DFT results

Task: estimate the r²SCAN+rVV10 result for Mo(CO)6 adsorbate on non-crystalline InGaZnO4 with an areal density of 6.9 OH groups per nm² (undissociated, 0.86 molecules/nm²) (remark: not checked against measurements; one small patch, and a learned potential made the glass; the surface is metastable, as it has a lower form).
Answer: ΔE_ads (negative means binding) -0.72 eV

Task: estimate the LAK on r²SCAN geometries result for an O atom (bonded to 2 In and 2 Zn; 3.82 Å from the defect) at interstitial H (charge +1; as a hydroxyl; nearest metals Zn at 2.4 Å, Zn at 2.5 Å, Ga at 2.6 Å, In at 2.7 Å and In at 2.8 Å) in amorphous In-Ga-Zn oxide (In:Ga:Zn = 4:2:3) (remark: such values missed their lab check; a learned potential made the glass).
Answer: oxygen-17 quadrupolar coupling C_Q 2.78 MHz

Task: estimate the r²SCAN + SOC + Boltzmann transport with a constant mean free path result for SrCu in #194 (r2SCAN lattice parameters and atomic positions) (remark: the same calculation in r2SCAN missed its lab check; without dispersion, so weakly bound layers or chains may lie too far apart).
Answer: apparent carrier density 1/(e·abs(⟨RH⟩)) at 295 K 3.66 ×10²² cm⁻³ and carrier Hall mobility normalised to a mean free path of 1 nm at 295 K 0.861 cm2/V·s

Task: estimate the DFT (r2SCAN) result for defect complex of an oxygen vacancy and an added hydrogen atom near the a-Al2O3/a-In3GaZn2O8 heterointerface (0.4 angstroms inside the Al2O3 (amorphous) from interface 2) (remark: one site in one model; a nearby site is lower; a lower state of another sort isn't counted; includes a wider rearrangement of the stack; a lower structure may be missing; the passivant doesn't stay bonded at the defect; its depth differs with its charge; not checked against measurements).
Answer: ΔE of the passivation reaction with H2 molecules as reference, EF = midgap of a-In3GaZn2O8 (ΔE < 0 exothermic) -0.77 eV

Task: estimate the HSE06 at r²SCAN's lattice result for an arsenic dopant on a silicon site paired with an oxygen interstitial in low quartz (SiO2) (defect charge -1, C1 point symmetry).
Answer: O-Si bond distance at the defect in the 72-site cell with one k-point 1.675 angstrom

Q: What does r²SCAN on r²SCAN+rVV10 geometries give for a Hf atom (in C8H23HfN4; bonded to 4 N) of reacted Hf(NMe2)4 (split into C8H23HfN4 (on W) and H (on W)) on bare W(110) (coverage 0.88 per nm²) (remark: other products may be lower)?
A: The Hf Bader charge (ground state) is 2.15 e, the Q_Bader of Hf (final state, incl. core-hole charge) is 1.89 e and the ΔN_Bader of the adsorbate (core-hole state minus ground state, overestimates charge transfer) is 1.07.

Task: estimate the r²SCAN-D4/SMD//B3LYP-D4 result for In–O bond cleavage in In(OH)F(H2O)-OIn(OH)2(H2O) (a cluster model of In2O3) by HF together with H3O⁺ in aqueous solution (with 3 extra explicit solvent waters and 1 molar etchant (already assembled), an alternative to the lowest-lying pathway found, new ligand first attaches to the metal center) (remark: this method missed its lab check; the metal has fewer neighbors than in many solids, so may react far more easily than its film; the metal may hold too few waters; ωB97M-V's barriers on metals are below measured ones; forms with a further bridge, which can be much lower, were left out).
Answer: Gibbs free energy of activation ΔG‡ at 25 °C for the greatest climb from the reactants or any previously reached minimum 48.0 kJ/mol

Task: estimate the transition-state theory on r²SCAN+rVV10 result for MoO2Cl2 adsorbed on a full inhibitor layer of tris(dimethylamino)(methyl)silane (bound by SiMe(NMe2)3 + H* → SiC5H15N2* + C2H7N; 1.8 per nm²) on amorphous Al2O3 film surface with an areal OH density of 7.2/nm² (at a gas pressure of 10 Pa, in a 1.11 nm² simulation cell) (remark: not checked against measurements; one patch of a glass that a learned potential made; the slab has a lower form; with estimated vibrations).
Answer: log10 θ_mol,eq (fractional, non-reactive) at 400 °C -4.6